DFT results

When orthorhombic SrCa$_2$HgF$_8$ (Pmmm, no. 47) is calculated with DFT-r2SCAN, the quadrupole coupling size (Ca) is 0.452 MHz and the highest NQR line (Ca) is 0.096 MHz.

When tetragonal LaNbMnGe$_2$ (I$\bar{4}$m2, no. 119) is calculated with DFT-r2SCAN, the quadrupole coupling size (Nb) is 19.4 MHz, the highest NQR line (Nb) is 3.23 MHz, the field gradient Vzz (Mn) is 2.98 ×10²¹ V/m², the field gradient's asymmetry (Mn) is 0.00, the quadrupole coupling size (Mn) is 23.8 MHz and the highest NQR line (Mn) is 7.13 MHz.

When monoclinic Ca$_2$HfZrAs$_4$ (P2/m, no. 10) is calculated with DFT-r2SCAN, the quadrupole coupling size (Zr) is 8.63 MHz and the highest NQR line (Zr) is 2.59 MHz.

We ran DFT-r2SCAN on orthorhombic NbPdAu (Pnma, no. 62) and found that its quadrupole coupling size (Pd) is 48.2 MHz and its highest NQR line (Pd) is 14.3 MHz.

We ran DFT-r2SCAN on monoclinic HfCrSb$_4$ (Cm, no. 8) and found that its quadrupole coupling size (Cr) is 5.02 MHz and its highest NQR line (Cr) is 2.55 MHz.

We ran DFT-r2SCAN on trigonal AcInIO$_6$ (P312, no. 149) and found that its quadrupole coupling size (O) is 6.59 MHz and its highest NQR line (O) is 1.89 MHz.

We ran DFT-r2SCAN on La2Pd6B (R-3m) and found that its quadrupole coupling size (Pd) is 172 MHz, its highest NQR line (Pd) is 48.5 MHz, its field gradient Vzz (B) is -0.55 ×10²¹ V/m², its field gradient's asymmetry (B) is 0.00, its quadrupole coupling size (B) is 0.542 MHz and its highest NQR line (B) is 0.271 MHz.

We ran DFT-r2SCAN on hexagonal LaCuGe (P$\bar{6}$m2, no. 187) and found that its quadrupole coupling size (Cu) is 50.0 MHz, its highest NQR line (Cu) is 25.0 MHz, its field gradient Vzz (Ge) is -1.26 ×10²¹ V/m², its field gradient's asymmetry (Ge) is 0.00, its quadrupole coupling size (Ge) is 5.97 MHz and its highest NQR line (Ge) is 0.995 MHz.

When Ca2Ru2CAs2 (C2/m) is calculated with DFT-r2SCAN, the quadrupole coupling size (Ru) is 33.9 MHz, the highest NQR line (Ru) is 9.31 MHz, the field gradient Vzz (C) is -3.46 ×10²¹ V/m², the field gradient's asymmetry (C) is 0.36, the field gradient Vzz (As) is 7.05 ×10²¹ V/m² and the field gradient's asymmetry (As) is 0.66.

When InTiTe2 (P-3m1) is calculated with r²SCAN+rVV10, the quadrupole coupling size (Ti) is 9.55 MHz, the highest NQR line (Ti) is 2.05 MHz, the field gradient Vzz (Te) is 6.34 ×10²¹ V/m² and the field gradient's asymmetry (Te) is 0.00.

We ran DFT-r2SCAN on tetragonal Zr$_2$RuPtSb$_2$ (I$\bar{4}$2d, no. 122) and found that its quadrupole coupling size (Ru) is 6.15 MHz, its highest NQR line (Ru) is 1.85 MHz, its field gradient Vzz (Sb) is -10.3 ×10²¹ V/m², its field gradient's asymmetry (Sb) is 0.76, its quadrupole coupling size (Sb) is 135 MHz and its highest NQR line (Sb) is 37.2 MHz.

We ran DFT-r2SCAN on tetragonal MgInGaS$_4$ (I$\bar{4}$, no. 82) and found that its quadrupole coupling size (In) is 29.8 MHz, its highest NQR line (In) is 4.96 MHz, its field gradient Vzz (Ga) is -0.184 ×10²¹ V/m², its field gradient's asymmetry (Ga) is 0.00, its quadrupole coupling size (Ga) is 0.760 MHz and its highest NQR line (Ga) is 0.380 MHz.

We ran r²SCAN+rVV10 on tetragonal Ba$_2$SrGeO (P4/mmm, no. 123) and found that its quadrupole coupling size (Sr) is 76.6 MHz, its highest NQR line (Sr) is 12.8 MHz, its field gradient Vzz (Ge) is -4.44 ×10²¹ V/m², its field gradient's asymmetry (Ge) is 0.00, its quadrupole coupling size (Ge) is 21.0 MHz and its highest NQR line (Ge) is 3.51 MHz.

We ran DFT-r2SCAN on tetragonal TiVMn$_2$ (P4/mmm, no. 123) and found that its quadrupole coupling size (V) is 0.830 MHz, its highest NQR line (V) is 0.178 MHz, its field gradient Vzz (Mn) is 0.33 ×10²¹ V/m², its field gradient's asymmetry (Mn) is 0.00, its quadrupole coupling size (Mn) is 2.63 MHz and its highest NQR line (Mn) is 0.788 MHz.

We ran DFT-r2SCAN on tetragonal MoCoZn$_2$ (P4mm, no. 99) and found that its quadrupole coupling size (Co) is 20.5 MHz and its highest NQR line (Co) is 4.39 MHz.

We ran DFT-r2SCAN on rhombohedral Ba$_2$MgB$_2$S$_6$ (R$\bar{3}$m, no. 166) and found that its quadrupole coupling size (Mg) is 0.104 MHz, its highest NQR line (Mg) is 0.031 MHz, its field gradient Vzz (B) is 2.48 ×10²¹ V/m², its field gradient's asymmetry (B) is 0.00, its quadrupole coupling size (B) is 2.43 MHz and its highest NQR line (B) is 1.22 MHz.

When hexagonal RbLiBeF$_4$ (P6$_3$, no. 173) is calculated with DFT-r2SCAN, the quadrupole coupling size (Li) is 0.042 MHz, the highest NQR line (Li) is 0.021 MHz, the field gradient Vzz (Be) is 0.048 ×10²¹ V/m², the field gradient's asymmetry (Be) is 0.00, the quadrupole coupling size (Be) is 0.061 MHz and the highest NQR line (Be) is 0.030 MHz.

We ran r²SCAN+U on orthorhombic CaMnSnO$_4$ (Imma, no. 74) and found that its quadrupole coupling size (Mn) is 42.1 MHz, its highest NQR line (Mn) is 11.9 MHz, its field gradient Vzz (Sn) is -10.7 ×10²¹ V/m² and its field gradient's asymmetry (Sn) is 0.76.

When rhombohedral CsCa$_3$Cu$_4$Cl$_{12}$ (R32, no. 155) is calculated with r²SCAN+U+rVV10, the quadrupole coupling size (Ca) is 0.270 MHz and the highest NQR line (Ca) is 0.055 MHz.

When olivine NaYbGeO$_4$ is calculated with DFT-r2SCAN, the quadrupole coupling size (Ge) is 27.5 MHz and the highest NQR line (Ge) is 4.24 MHz.

We ran DFT-r2SCAN on trigonal SrTi(AsO$_4$)$_2$ (P$\bar{3}$, no. 147) and found that its quadrupole coupling size (Ti) is 8.93 MHz, its highest NQR line (Ti) is 1.91 MHz, its field gradient Vzz (As) is -7.78 ×10²¹ V/m², its field gradient's asymmetry (As) is 0.00, its quadrupole coupling size (As) is 58.5 MHz and its highest NQR line (As) is 29.2 MHz.

When monoclinic NbVMoO$_6$ (C2/c, no. 15) is calculated with r²SCAN+U, the quadrupole coupling size (V) is 8.08 MHz, the highest NQR line (V) is 1.60 MHz, the field gradient Vzz (Mo) is -10.2 ×10²¹ V/m², the field gradient's asymmetry (Mo) is 0.80, the quadrupole coupling size (Mo) is 5.42 MHz and the highest NQR line (Mo) is 1.48 MHz.

We ran r²SCAN+rVV10 on monoclinic Rb$_2$SrZn$_2$Se$_4$ (C2/m, no. 12) and found that its quadrupole coupling size (Sr) is 52.7 MHz, its highest NQR line (Sr) is 8.76 MHz, its field gradient Vzz (Zn) is -3.77 ×10²¹ V/m², its field gradient's asymmetry (Zn) is 0.17, its quadrupole coupling size (Zn) is 11.1 MHz and its highest NQR line (Zn) is 3.32 MHz.

When RbCuPaTe4 (P21/m) is calculated with r²SCAN+rVV10, the quadrupole coupling size (Cu) is 17.8 MHz and the highest NQR line (Cu) is 9.19 MHz.